Calculated properties

PET-OMat-S (machine-learned potential) predicts that Zr3Pt2Si4 in C2/m (+1.5% biaxial strain in the (010) plane) has a volume of 17.1 Å³ per atom.
As measured, unstrained MgAl2O4 (spinel, Fd-3m) has a refractive index of 1.71 (at 589 nm, natural gemstone). PBEsol gives MgAl2O4 spinel in Fd-3m (+1.5% uniaxial strain along [111]) a reflectance at 589 nm of 8.005 %, a refractive index at 589 nm of 1.789, an extinction coefficient at 589 nm of 0.000, a refractive index at 193 nm of 2.036 and an extinction coefficient at 193 nm of 0.218.
EV93 gives tetragonal CaMgGe2P4 in No. 82 an electron effective mass of 0.26 electron masses.
PBEsol gives τ-MnAl in P4/mmm a volume of 12.8 Å³ per atom.
PET-OMat-S (machine-learned potential) gives tetragonal ordered In0.75Ga0.25As in No. 139 a volume of 22.9 Å³ per atom.
PET-MAD-S 1.6 (machine-learned potential) gives tetragonal Ba2HfSe4 in No. 139 a shear modulus (Hill average) of 25.45 GPa, a Young's modulus (Hill average) of 64.99 GPa, an elastic constant C11 of 99.67 GPa, an elastic constant C12 of 18.48 GPa, an elastic constant C13 of 26.59 GPa and an elastic constant C33 of 93.81 GPa.
SevenNet-l3i5 (machine-learned potential) predicts that trigonal LaTiFe2Ge2 in No. 164 has a formation energy of -0.64 eV per atom.
PBEsol predicts that tetragonal BaRhCoSn2 in No. 129 has a volume of 21.6 Å³ per atom.
r²SCAN predicts that rhombohedral ordered Ga0.2In0.8As0.2Sb0.8 in No. 160 has a volume of 32.8 Å³ per atom.
TPSS gives Sc5Ag4In in P4/mmm (+0.75% biaxial strain in the (001) plane) a density of states within about 0.2 eV of the Fermi level of 0.884 states/eV per atom.
PBEsol gives orthorhombic Sc3YGaN5 in No. 44 a volume of 11.5 Å³ per atom.
WC predicts that rhombohedral Co5Pt2Ni in No. 160 has a density of states within about 0.2 eV of the Fermi level of 1.061 states/eV per atom, a spin polarisation near the Fermi level of -68.59 % and a largest spin moment on one atom of 1.798 μB.
LDA predicts that tetragonal antimony dioxide (SbO2) in No. 141 has a density of states within about 0.2 eV of the Fermi level of 0.244 states/eV per atom.
LAK predicts that rhombohedral In2ScB2N5 in No. 160 (remark: doubtful) has a hole mass (harmonic mean over directions) of 0.671 m_e.
r2SCAN+rVV10 predicts that MgNi2Cl6 in C2/m has a density of 3.195 g/cm³, a mean distance to the nearest neighbour of 2.403 Å, a lattice constant a of 15.31 Å, a lattice constant b of 3.504 Å, a lattice constant c of 7.075 Å and a β of the conventional cell of 103.9 °.
SevenNet-0+D3(BJ) (machine-learned potential) predicts that ScAl3S4F4 in P3m1 has a bulk modulus of 29 GPa.
LDA predicts that Hf4AuCu2Ga in R-3m (remark: doubtful: it includes the strain energy of another functional's geometry) has a formation energy of -0.26 eV per atom.
mBEEF gives CaLaSn4 in F-43m (remark: doubtful) a density of states within about 0.2 eV of the Fermi level of 0.662 states/eV per atom.
mTASK predicts that tetragonal AgMn2GaSe4 in No. 121 (remark: not the ground state) has a largest spin moment on one atom of 4.596 μB.
As measured, SrCu2O2 (I41/amd) has a band gap of 3.3 eV (298 K). HSE06 gives tetragonal SrCu2O2 in No. 141 a calculated band gap of 3.21 eV.
rVV10 predicts that triclinic C4H5N3O5 in No. 2 (-3.6% biaxial strain in (001), no Poisson relaxation) (remark: doubtful) has an electron effective mass of 7.83 electron masses.
Experiment gives unstrained ZnSiP2 (chalcopyrite, I-42d) a smallest direct gap of 2.96 eV (298 K, at Gamma). PBEsol gives orthorhombic zinc silicon diphosphide (ZnSiP2) in No. 33 (uniaxial [100] strain of -0.75%) a calculated smallest direct gap of 1.244 eV.
PBEsol gives rhombohedral Li3MoO3Br3 in No. 146 an electron effective mass of 1.92 electron masses.
r²SCAN gives rhombohedral BaAl2PbO6 in No. 148 a volume of 14.9 Å³ per atom.